Crystal; System; Method; Remark; Result
amorphous phase of AuAl; structure obtained by quenching the liquid; PBEsol; a learned potential made the glass; "density 10.7 g/cm³; volume change from the P21/m crystal with as many atoms (uncertain by 0.5 points or more) 2.5 %"
(Ga, Nb)-codoped t-Hf0.5Zr0.5O2 (P42/nmc) with dopants on 12.5% and 12.5% of cation sites, respectively; σ = 0, single SQS configuration, Hf12Zr12Ga4Nb4O64; r²SCAN+rVV10; the tetragonal cell is distorted, and is tetragonal only on average; "density 7.669 g/cm³; effective polar phonon frequency 221 cm-1"
boron-doped wurtzite AlN (25% of cation sites) with dopants only in alternate basal planes; supercell of Al36B12N48, σij = 0 for all components; r²SCAN+rVV10; -; "density 3.287 g/cm³; effective polar phonon frequency (perpendicular to c) 623 cm-1; effective polar phonon frequency (along c) 659 cm-1"
gadolinium–silicon co-doped tetragonal ZrO2 (P42/nmc), on 12.5% and 6.25% of cation sites respectively, with 3.12% of O sites vacant as compensation; σ = 0, single SQS configuration, Zr26Gd4Si2O62; r²SCAN+rVV10; the tetragonal cell is distorted, and is tetragonal only on average; "density 6.194 g/cm³; effective polar phonon frequency 259 cm-1"
AlN (wurtzite), Zn content 16.7% and Hf content 16.7% of cation sites; (0001) thin film under +1% biaxial strain, one quasirandom Al32Zn8Hf8N48 supercell; r²SCAN+rVV10; -; "density 5.283 g/cm³; effective polar phonon frequency (perpendicular to c) 580 cm-1; effective polar phonon frequency (along c) 466 cm-1"
tetragonal P42/nmc Hf0.5Zr0.5O2 with Nd substituting 18.8% of the cation sites and charge-compensating vacancies on 4.69% of the O sites; σ = 0, single SQS configuration, Hf13Zr13Nd6O61; r²SCAN+rVV10; "the tetragonal cell is distorted, and is tetragonal only on average; nearer to cubic than to tetragonal"; density 8.008 g/cm³
polar Pca2₁ Hf0.5Zr0.5O2 containing Mg on 3.12% of cation sites together with compensating O-site vacancies on 1.56% of O sites; (111) thin film under 0% biaxial strain, one quasirandom Zr16Hf15MgO63 supercell; r²SCAN+rVV10; -; "density 7.998 g/cm³; effective polar phonon frequency 305 cm-1"
Er-substituted m-phase Hf0.5Zr0.5O2 (P21/c) with an Er cation fraction of 6.25% and a compensating O-vacancy fraction of 1.56%; εxx = εyy = -2% referred to the polar phase's (001) plane, this phase's own lowest-energy orientation, one SQS realization, Hf15Zr15Er2O63; r²SCAN+rVV10; -; "density 8.218 g/cm³; effective polar phonon frequency 363 cm-1"
solid Cu2(C9H19N2O)2 (C9H19N2O has SMILES CCOC(=NC(C)C)[N-]C(C)C); molecular crystal, space group P21/c, 2 formula units per primitive cell; rev-vdW-DF2; -; "density 1.395 g/cm³; lattice constant along the unique axis 16.107 Å; lowest optical phonon wavenumber at Γ 21 cm-1"
polar orthorhombic Hf0.5Zr0.5O2 with Ce substituting for 3.12% of the cations; σ = 0, single SQS configuration, Zr16Hf15CeO64; r²SCAN+rVV10; -; "density 8.150 g/cm³; effective polar phonon frequency 305 cm-1"
lanthanum–cerium co-doped tetragonal ZrO2 (P42/nmc), on 12.5% and 6.25% of cation sites respectively, with 3.12% of O sites vacant as compensation; σ = 0, single SQS configuration, Zr26La4Ce2O62; r²SCAN+rVV10; the tetragonal cell is distorted, and is tetragonal only on average; "density 6.181 g/cm³; effective polar phonon frequency 242 cm-1"
polar Pca2₁ ZrO2 containing Mg on 3.12% of cation sites together with compensating O-site vacancies on 1.56% of O sites; (001) thin film under +2% biaxial strain, one quasirandom Zr31MgO63 supercell; r²SCAN+rVV10; -; "density 5.745 g/cm³; effective polar phonon frequency 283 cm-1"
Al0.67Sc0.33N (wurtzite), Y content 8.33% of cation sites; (0001) thin film under +1% biaxial strain, one quasirandom Al28Sc16Y4N48 supercell; r²SCAN+rVV10; -; "density 3.577 g/cm³; effective polar phonon frequency (perpendicular to c) 574 cm-1; effective polar phonon frequency (along c) 443 cm-1"
(La, Nb)-codoped t-ZrO2 (P42/nmc) with dopants on 6.25% and 6.25% of cation sites, respectively; σ = 0, single SQS configuration, Zr28La2Nb2O64; r²SCAN+rVV10; -; "density 6.123 g/cm³; effective polar phonon frequency 217 cm-1"
amorphous phase of Ir20Si80; structure obtained by quenching the liquid; PBEsol; "not fully relaxed; a learned potential made the glass"; density 6.25 g/cm³
amorphous phase of AuAl2; structure obtained by quenching the liquid; PBEsol; a learned potential made the glass; "density 7.86 g/cm³; volume change from the Fm-3m crystal with as many atoms (uncertain by 0.5 points or more) -1.8 %"